First-principles data

Q: What does derived from a calculation of effective masses (r²SCAN on PBE0's structure, without spin-orbit coupling) give for rhombohedral LiNbO₃ (#161)?
A: The n-type Fermi surface complexity factor N_v*K* is 12.4.